According to RPBE-D3//r2SCAN+rVV10, CF$_4$ on the (101) face of fluorinated anatase TiO$_2$ with 5.2 terminal F and 5.2 bridging F per nm² (intact molecule, surface coverage 0.86 nm^-2) (remark: not checked against measurements) has an E$_{ads}$ (negative for stable adsorption) of -0.12 eV.

At the optB88-vdW//rev-vdW-DF2 level, the Si-terminated HfSi(210) slab with SiH$_3$Br adsorbed (bulk axes b < c < a) (remark: the same calculation in rev-vdW-DF2 missed its lab check; some starts fell apart, so it may be short-lived) shows an adsorption energy (negative values indicate binding) of -1.67 eV and a formation energy (gas-phase references: SiH$_4$, HBr, H$_2$) of -2.43 eV.

At the r2SCAN+rVV10 level, CO adsorbate on β-phase Si$_3$N$_4$(0001) with 6.0 Si-H and 6.0 NH nm⁻² (intact molecule, surface coverage 0.67 nm^-2) (remark: not checked against measurements) shows an E$_{ads}$ (negative for stable adsorption) of -0.14 eV.

According to RPBE//rev-vdW-DF2, CpH adsorbed on Al-terminated D023-ZrAl3(110) (remark: the same calculation in rev-vdW-DF2 missed its lab check) has an adsorption energy (negative values indicate binding) of -0.38 eV and a formation energy referenced to gas-phase CH$_4$ and H$_2$ of 6.12 eV.

According to vdW-DF2, Hf(MeCp)2Me(OMe) adsorbed on bare Ru(0001) (intact molecule, surface coverage 0.63 nm^-2) (remark: the same calculation in r2SCAN+rVV10 missed its lab check; partly dissociated, with a bond stretched by over 18%; at best metastable, as a reacted form is lower in r2SCAN+rVV10) has an E$_{ads}$ (negative for stable adsorption) of -0.50 eV.

At the optB88-vdW//rev-vdW-DF2 level, Si$_2$Cl$_6$ on Co/Si-terminated CoSi(100) with 1.3 iPr-amd nm⁻² preadsorbed (1.56 nm² cell, iPr-amd: N,N'-diisopropylacetamidinate) (remark: the same calculation in rev-vdW-DF2 missed its lab check on clean surfaces) shows an adsorption energy (negative values indicate binding) of -1.56 eV.

At the r2SCAN+rVV10//rev-vdW-DF2 level, Si$_3$H$_8$* on NbSi$_2$(10-12) (Si-terminated) with 5.2 I per nm² pre-adsorbed (simulation cell of 1.53 nm² in the surface plane) (remark: the same calculation in rev-vdW-DF2 missed its lab check on clean surfaces; an adsorbed state may be short-lived) shows an adsorption energy (negative values indicate binding) of -0.54 eV.

According to r2SCAN+rVV10, Hf(NMe2)4 adsorbed on bare ZrN(100) (coverage 0.73 per nm², intact) (remark: this method missed its lab check) has an E$_{ads}$ (negative for stable adsorption) of -3.47 eV.

According to RPBE-D3//r2SCAN+rVV10, MoO$_2$Cl$_2$/SrO-terminated tetragonal SrTiO$_3$(001) (clean) (intact molecule, surface coverage 0.83 nm^-2) (remark: not checked against measurements; the real surface's reconstruction is left out) has an E$_{ads}$ (negative for stable adsorption) of -3.69 eV.

At the HSE06-D3//r2SCAN+rVV10 level, ZnEt2 adsorbed on bare diamond(100), with symmetric dimers (2×1) (intact molecule, surface coverage 0.99 nm^-2) (remark: the same calculation in r2SCAN+rVV10 missed its lab check; at best metastable, as a reacted form is lower in r2SCAN+rVV10) shows an E$_{ads}$ (negative for stable adsorption) of -0.93 eV.

At the RPBE//rev-vdW-DF2 level, NO adsorbed on Rh(111) precovered with 1.9 (Cp) per nm² (1.57 nm² cell) (remark: the same calculation in rev-vdW-DF2 missed its lab check on clean surfaces) shows an adsorption energy (negative values indicate binding) of -2.02 eV.

At the r2SCAN+rVV10 level, BF$_3$ on hydroxylated monoclinic HfO$_2$(001) with 7.6 bridging OH per nm² (intact molecule, surface coverage 0.95 nm^-2) (remark: not checked against measurements) shows an E$_{ads}$ (negative for stable adsorption) of -1.92 eV.

At the RPBE//rev-vdW-DF2 level, CH$_2$CCH$_2$ adsorbed on Ni-terminated δ-Ni$_2$Si(100) (axes b < a < c) precovered with 1.9 Cl per nm² (simulation cell of 1.05 nm² in the surface plane) (remark: the same calculation in rev-vdW-DF2 missed its lab check on clean surfaces; the layer rearranges into a higher form than its reference, and a lower one may exist) shows an adsorption energy (negative values indicate binding) of -0.56 eV and an adsorption energy difference from the bare surface (positive if weaker) of 0.32 eV.

At the rev-vdW-DF2 level, Ta(CH$_3$)$_3$Cl$_2$ adsorbed on the Al-terminated Al$_3$Ta(110) surface precovered with 17.2 Al atoms/nm² (simulation cell of 1.4 nm² in the surface plane) (remark: this method missed its lab check on clean surfaces) shows an adsorption energy (negative values indicate binding) of -0.49 eV.

According to RPBE//rev-vdW-DF2, H2O adsorbed on Mo(110) precovered with 1.7 C6H6 per nm² (1.75 nm² cell) (remark: the same calculation in rev-vdW-DF2 missed its lab check on clean surfaces) has an adsorption energy (negative values indicate binding) of -0.11 eV.

At the r2SCAN+rVV10 level, SiH3(NMe2) adsorbed on bare Au(111) (intact molecule, surface coverage 0.86 nm^-2) (remark: this method missed its lab check; the real surface's reconstruction is left out) shows an E$_{ads}$ (negative for stable adsorption) of -0.94 eV.

According to RPBE//rev-vdW-DF2, Pt(CH$_3$)$_2$(CO)$_2$* on Si-terminated PtSi(011) (b < a < c) at a preadsorbed Pt coverage of 17.7 nm⁻² (simulation cell of 1.58 nm² in the surface plane) (remark: the same calculation in rev-vdW-DF2 missed its lab check on clean surfaces; an adsorbed state may be short-lived; it may split as it lands) has an adsorption energy (negative values indicate binding) of -0.79 eV.

According to HSE06-D3//r2SCAN+rVV10, NF3 adsorbed on a free monolayer of WS2 (coverage 0.72 per nm², intact) (remark: not checked against measurements) has an E$_{ads}$ (negative for stable adsorption) of -0.17 eV.

At the RPBE//rev-vdW-DF2 level, atomic F adsorbed on Si-terminated Mo$_3$Si(110) precovered with 8.9 F per nm² (simulation cell of 1.35 nm² in the surface plane) (remark: the same calculation in rev-vdW-DF2 missed its lab check on clean surfaces; the surface itself rearranges) shows an adsorption energy (negative values indicate binding) of -4.27 eV and an adsorption energy difference from the bare surface (positive if weaker) of 0.42 eV.

At the ωB97M-V//r2SCAN+rVV10 level, O$_2$ adsorbed on fluorinated α-Al$_2$O$_3$(1-102) with 8.2 terminal F and 8.2 bridging F per nm² (intact molecule, surface coverage 0.82 nm^-2) (remark: not checked against measurements; the surface is metastable, as it has a lower form) shows an E$_{ads}$ (negative for stable adsorption) of -0.12 eV.

According to HSE06-D3//r2SCAN+rVV10, adsorbed H$_2$O$_2$ on fluorinated bixbyite-phase In$_2$O$_3$(111) with a bridging F density of 3.4 nm⁻² (intact molecule, surface coverage 0.56 nm^-2) (remark: not checked against measurements) has an E$_{ads}$ (negative for stable adsorption) of -1.27 eV.

At the r2SCAN+rVV10//rev-vdW-DF2 level, adsorbed Al(CH$_3$)$_2$Cl on an Al$_3$Sc(111) surface terminated by aluminum and scandium and already carrying 2.5 acetylacetonate ligands per square nanometer (2.03 nm² cell, acac: acetylacetonate) (remark: the same calculation in rev-vdW-DF2 missed its lab check on clean surfaces) shows an adsorption energy (negative values indicate binding) of -1.25 eV.

At the r2SCAN+rVV10//rev-vdW-DF2 level, SiH4 adsorbed on Si-terminated TaSi2(10-12) precovered with 11.8 Si per nm² (1.53 nm² cell) (remark: the same calculation in rev-vdW-DF2 missed its lab check on clean surfaces) shows an adsorption energy (negative values indicate binding) of -0.32 eV.

According to rev-vdW-DF2//r2SCAN+rVV10, Ta(NtBu)(NEt2)3 adsorbed on Si0.5Ge0.5(100), with OH on each dimer's Si and H on its Ge, on alternate sides of the row (intact molecule, surface coverage 0.41 nm^-2) (remark: not checked against measurements; one random arrangement of the alloy) has an E$_{ads}$ (negative for stable adsorption) of -1.04 eV.